Calculated properties

H-transfer step from adsorbed CH$_{3}$NH$_{2}$ to the Pt(111) surface, CH$_{3}$NH$_{2}$* → CH$_{2}$NH$_{2}$* + H*; RPBE//rev-vdW-DF2; E$_{a}$ from the adsorbed reactant 1.29 eV; transition-state energy relative to the gas-phase reactant 0.64 eV
a-In–Ga–Zn–O with cation ratio In:Ga:Zn = 10:1:1, O atom (bonded to 4 In; 2.94 Å from the defect) at interstitial H (charge -1; as a hydroxyl; nearest metals Ga at 2.7 Å, Zn at 2.7 Å, In at 2.8 Å, In at 3.0 Å and In at 3.2 Å); r2SCAN (remark: not checked against measurements; a learned potential made the glass; it may ionize in a larger cell; metals trap two of the electrons, and in HSE06 such forms are almost never as stable as charge +1; includes a lasting rearrangement of the glass; without the cell's charged background, about 0.2 eV higher per unit of positive charge; with the core hole its sign may differ); O 1s XPS binding energy shift (initial-state approximation) referenced to the mean of all O sites in the defect-free film -0.16 eV; O 1s BE shift (initial state only, same atom, defective minus pristine) 0.04 eV
bare monoclinic ZrO2(-111), reaction Zr* + 4 CH3COOH(g) → Zr vacancy holding 4 H + Zr(CH3COO)4(g) at a top Zr atom (originally bonded to 6 O), 1.33 nm² cell; HSE06-D3(BJ)//r2SCAN+rVV10 (remark: r2SCAN+rVV10 missed its lab check on which materials etch); ΔE$_{overall}$ per atom removed -1.54 eV
solution-phase reaction CH$_{3}$COOH + SiF(OSiH$_{3}$)$_{3}$ → SiF(OSiH$_{3}$)$_{2}$(OC(O)(CH$_{3}$)) + SiH$_{3}$(OH) (solvent: water), undissociated molecules at 1 mol/L in pure water, no explicit solvent; r2SCAN-D4/SMD//B3LYP-D4 (remark: checked against only a few measurements); ΔG at 25 °C 30.5 kJ mol⁻¹
Si(OH)$_{3}$-Ge(SiH$_{3}$)$_{3}$ (SiGe cluster model) + H2O at TS1 of aqueous Si-Ge bond cleavage, 3 further explicit waters, in pure water, associative path; at this point: Si-O forms; ωB97M-V/SMD//B3LYP-D4; Si(central)–Ge(leaving) Wiberg index 0.85; intrinsic atomic orbital (IAO) charge on the Si center 1.59 e; IAO partial charge of the leaving germanium atom -0.37 e; WBI of the forming Si–O bond 0.21
bixbyite indium sesquioxide, magnesium–vacancy complex (Mg$_\text{In}$–V$_\text{In}$), in its lowest form at each charge; DD-r2SCAN (remark: the pair may not be bound; the supercell may bias an open shell's anisotropy; not checked against measurements); lowest of the three principal elastic dipole components, charge -3, Fermi level pinned to the VBM (positive = lattice dilation) 3.4 eV; elastic dipole P$_{mid}$ (intermediate eigenvalue, positive for outward expansion of the crystal), charge -3, E$_{F}$ = VBM 4.2 eV; largest principal value of the elastic dipole tensor in charge state -3 with the Fermi level at the VBM (positive for lattice expansion) 9.6 eV
W substituting for Al at the Σ7 (321)[-111] symmetric tilt grain boundary in CsCl-type NiAl, 1.09 solute atoms per nm²; r2SCAN (remark: not checked against measurements); segregation energy relative to the equivalent site in bulk NiAl (negative if bound), most stable site -0.44 eV
aqueous ligand exchange reaction [WO$_{4}$]²⁻ + C$_{3}$H$_{6}$O$_{3}$ → [WO$_{3}$(C$_{3}$H$_{4}$O$_{3}$)]²⁻ + H$_{2}$O, ligand, in any protonation state: L-lactate; ωB97M-V/SMD//B3LYP-D4 with 12 explicit outer waters plus a DLPNO-CCSD(T) correction found without them (remark: not checked against measurements, and ωB97M-V/SMD's mean absolute error on binding constants is 2.5 log units); log K at 25 °C 5.6
self-supporting (101)-cut sheet of tetragonal anatase (I41/amd) TiO$_{2}$ made up of 6 layers of cations, 2×1 cell, bare, doped with 1 Ca for Ti and 1 O vacancy per 39 Å² cell, dopants in the second cation layer; r2SCAN+rVV10 (remark: this method missed its lab check); segregation energy of calcium relative to the middle of the film, negative if favourable -0.062 eV per Ca
ferroelectric Pca2_1 Hf$_{0.5}$Zr$_{0.5}$O$_{2}$(001) film sandwiched between Mo(110) electrodes under short-circuit conditions, 8 cation planes thick, ordered alloy, bcc Mo strained to fit the film, single domain, polarization counted from cubic fluorite, with Sn in place of all the outermost cations at its top interface, polarized toward the top interface; RPBE on r2SCAN+rVV10 geometries (remark: not checked against measurements; an interface reacted); top-contact Schottky barrier for electrons minus that of the stoichiometric contact 0.25 eV
initially bare diamond(100), with symmetric dimers (2×1), after adsorbing 15.8 Cl per nm², reaction HCl(g) → Cl(surface) + 1/2 H2(g), 1.01 nm² cell; RPBE//r2SCAN+rVV10 (remark: r2SCAN+rVV10 missed its lab check on metals; a rebuilt layer, which a real surface needn't reach; r2SCAN+rVV10's magnetism here may be an artefact); ΔE$_{r}$ averaged over coverage from 0 to this value 0.28 eV
substitutional Ga on the Al site near the interface of Al$_{2}$O$_{3}$ on GaN(0001), 4.8 Å into the amorphous Al2O3 from interface 1, the Ga face, (0001), of GaN against Al2O3, at a site bonded to 4 O; HISS (remark: one site in one model; the same calculation in HSE06 missed its lab check); effective Hubbard correlation energy U of the defect at charge -1 -0.95 eV
a shorted capacitor of polar (Pca21) Hf0.5Zr0.5O2 (111) between Pt(111) electrodes, 6 cation planes thick, ordered alloy, fcc Pt strained to fit the film, abrupt single-domain model, polarization counted from cubic fluorite, with Nb in place of all the outermost cations and 1/2 O added for each outermost cation at its top interface; RPBE on r2SCAN+rVV10 geometries (remark: not checked against measurements; an electrode reconstructed; rough, as the potential in the film isn't linear; such voltages were far off in lab checks, mostly with the wrong sign); built-in potential at zero displacement field (top minus bottom electron barrier) -0.44 V
W(110), with half a layer of O in threefold hollows (2×1), after adsorbing 10.6 Cl per nm², 1.13 nm² cell; r2SCAN+rVV10 (remark: a rebuilt layer, which a real surface needn't reach; from a provisional projection); arithmetic mean of the Cl-W ICOHP over added Cl atoms bonded to 1 W -4.70 eV; ⟨ICOBI⟩(Cl–W), added Cl, CN_W = 1 0.85
LiNbO3-type lithium tantalate, substitutional barium impurity at the tantalum site; DD-RSH-CAM; (+/3+) transition level above the valence band 2.40 eV; (+/3+) transition level below the conduction band 4.14 eV; (-/+) transition level above the valence band 2.50 eV; (-/+) transition level below the conduction band 4.04 eV; (3-/-) transition level above the valence band 3.08 eV; (3-/-) transition level below the conduction band 3.47 eV
P diffusion along the Σ5 (001) twist grain boundary in fcc Ir; PBEsol (remark: the same calculation in r2SCAN missed its lab check); segregation energy relative to the most stable site in bulk Ir (negative = favourable) -1.51 eV
monoclinic hafnium dioxide [#14], tungsten–zirconium complex (W$_\text{Hf}$–Zr$_\text{Hf}$), charge 0, spin 1, about C1 symmetry; DD-PBE0 on HSE06 geometries; total spin population on the Hf atoms 0.05 electrons; total spin population on the O atoms 0.43 electrons; total spin population on the W atoms 1.50 electrons; total spin population on the Zr atoms 0.01 electrons
gaseous GeHEt3, name: triethylgermane; binary-encounter-Bethe (BEB) theory on G0W0 levels//ωB97X-D3(BJ) (remark: not checked against measurements); electron energy at which the ionization cross section peaks 69 eV
hydroxyl-terminated β-Ga$_{2}$O$_{3}$(010), 5.8 terminal OH and 5.8 bridging OH per nm², reaction O-H* + Ta(NMe2)5 → O-Ta(NMe2)4* + HNMe2 (first ligand exchange), 1.37 nm² cell; RPBE//r2SCAN+rVV10 (remark: r2SCAN+rVV10 missed its lab check on barriers; other bonds change too); reverse activation energy from the adsorbed products 0.70 eV
molybdenum phosphide [#187], vacancy-mediated gold diffusion, on Mo's site, paired with a vacancy of Mo; optB86b-vdW on r2SCAN geometries (remark: not checked against measurements; a structure wasn't relaxed in its final electronic state); vacancy–solute binding energy, positive for attraction 0.31 eV
Be segregant at the N-terminated Cu(111)/TiN(111) coincidence interface, one solute atom per 0.66 nm², matched at 4:3 surface cells, rotated by 30°, TiN strained by -2.4% and -2.4%; r2SCAN (remark: not checked against measurements; an idealized interface, with no sites tried inside the TiN); ΔE$_{seg}$ for the most stable segregation site, bulk Cu substitutional reference (negative = attractive) -0.91 eV
a-In–Ga–Zn–O with cation ratio In:Ga:Zn = 5:1:3, Zn atom (bonded to 4 O; to 5 O without the defect; 3.33 Å from the defect) at interstitial H (charge -1; as a hydroxyl; nearest metals Ga at 2.3 Å, Zn at 2.4 Å, In at 2.7 Å, Zn at 2.8 Å and In at 2.9 Å); LAK on r2SCAN geometries (remark: such values missed their lab check; a learned potential made the glass; it may ionize in a larger cell; metals trap two of the electrons, and in HSE06 such forms are almost never as stable as charge +1; includes a lasting rearrangement of the glass); ⁶⁷Zn NMR quadrupolar coupling parameter C_Q -30.4 MHz
low-density a-InGaZnO$_{4}$ (ρ = 5.24 g/cm³), O atom (neighbours Ga at 1.83 Å (which has 4 O), Zn at 1.88 Å (3 O), Zn at 1.90 Å (3 O); 3.28 Å from the defect) at an O vacancy (charge 0; the missing O was bonded to 1 In and 2 Zn; nearest metals In at 1.7 Å, Zn at 1.7 Å, Zn at 2.9 Å, Ga at 3.1 Å and Ga at 3.3 Å); r2SCAN with half a core hole (remark: such values missed their lab check; a learned potential made the glass); shift in the O K-edge absorption threshold with respect to the same atom without the defect 0.33 eV; O K-edge XAS centroid shift vs. the same atom in the defect-free structure 0.06 eV
Nb_5 on the (101) surface of α-cristobalite SiO$_{2}$ bearing 4.9 F atoms per nm², lowest form found, unreacted with the surface; rev-vdW-DF2 (remark: the same calculation in r2SCAN+rVV10 missed its lab check; rests on an intact structure that is metastable against reacting with the surface; the program warned about an electronic state); binding energy per atom relative to free atoms (positive = bound) 4.56 eV
cubic scandium(III) oxide, zirconium–hydrogen complex (Zr$_\text{Sc}$–H$_\text{i}$), charge 0, C1 symmetry, atom: the defect's H, with 1 Zr, 3 Sc and 6 O as neighbours; r2SCAN; on-site force constant along the stiffest axis (all other atoms fixed) 7.23 eV/Å²; intermediate principal value of the onsite force-constant tensor Φ$_{ii}$ (all other atoms clamped) 5.89 eV/Å²; on-site IFC (softest axis, other atoms fixed) 2.56 eV/Å²; ΔZPE (H − D, harmonic approximation) 62 meV
a-Al$_{2}$SiO$_{5}$, reaction Al-O + HCl → Al-Cl + H-O of one molecule with one Al-O bond, at one 1.81 Å bond picked as typical, with the attacked Al bonded to 4 O, and the leaving O to 1 Si and 2 Al at angles of 112° and 122° to the bond, before the molecule comes; r2SCAN+rVV10 (remark: a learned potential made the glass); Bader charge on Al at the site of attack 2.50 e; Bader charge q(O) of the leaving atom -1.68 e
InGaAs$_{2}$, recoil event initiated on the arsenic sublattice, CuAu-ordered zinc blende structure, bonded to 2 Ga and 2 In, 144-atom cell at 0 K, kicked along [-1 0.89 0.53], 12° from pointing at a bonded neighbour, on a line that passes 0.5 Å from the Ga atom 2.4 Å ahead, one trajectory after a recoil of 10.9 eV; r2SCAN (remark: not checked against measurements); highest potential energy of any trajectory frame, referenced to the ideal crystal 8.42 eV
substitutional As on the Ga site near the interface of Al$_{2}$O$_{3}$ on In$_{0.5}$Ga$_{0.5}$As(110), 9.1 Å into the In0.5Ga0.5As from interface 2, the lower (110) face of In0.5Ga0.5As against Al2O3, at a site bonded to 4 As; HSE06 (remark: one site in one model; this method missed its lab check); thermodynamic charge-state transition energy (+2/+1) from the valence band top of In$_{0.5}$Ga$_{0.5}$As 0.19 eV; (+2/+1) charge transition level below the CBM of In$_{0.5}$Ga$_{0.5}$As 0.33 eV; +2/+1 CTL referenced to the VBM of amorphous Al$_{2}$O$_{3}$ 3.55 eV; depth of the (+2/+1) defect level below the conduction band edge of amorphous Al$_{2}$O$_{3}$ 1.88 eV
bare GaP(110), etch step (*P)2(*PBr)GaBr → the surface without it + GaBr(g) (GaBr leaving; once the site has reacted with 1 Br2), 1.25 nm² cell; r2SCAN+rVV10 (remark: a structure isn't fully relaxed; it's only for a move to another site; its electronic state is in doubt; the saddle may be that of another motion); Bader charge of the reacting Ga atom in the activated complex 0.79 e
4H-silicon carbide [#186], boron–fluorine complex (B$_\text{C}$–F$_\text{i}$), 4H polytype, charge -1, spin 1/2, on the quasi-cubic site of C, about Cs symmetry, nucleus: Si with 3 C at 1.88 to 1.90 Å and 1 B at 1.91 Å, 1.91 Å from the atom with the most spin; PBEsol on HSE06 geometries (remark: this charge is never the stable one); Voronoi spin population of the atom 0.054 electrons
surface step HCOOH* + I* → HCOO* + HI* on an Mo(110) slab carrying 5.3 preadsorbed I atoms per nm², 1.12 nm² cell; harmonic transition-state theory on r2SCAN+rVV10//rev-vdW-DF2 (remark: the same calculation in rev-vdW-DF2 missed its lab check on clean surfaces' barriers; the layer rearranges into a higher form than its reference, and a lower one may exist); log10 k$_{fwd}$ (s⁻¹ per site, unit coverages) at 200 °C -2.1; log10 k$_{fwd}$ (s⁻¹ per site, unit coverages) at 300 °C 0.8; log10 k$_{fwd}$ (s⁻¹ per site, unit coverages) at 400 °C 2.8; log10 of the reverse rate constant in s⁻¹ at 300 °C, per site at unit coverages 6.0
wurtzite AlN co-doped with Ca (16.7% of cation sites) and Si (16.7% of cation sites), (0001) film at 0% biaxial strain, one quasi-random Al32Ca8Si8N48 cell, lowest unconstrained path found for polarization reversal in 48 formula units; PBEsol (remark: not checked against measurements); transition-state energy for polarization switching, relative to the initial polar state 63.6 meV per formula unit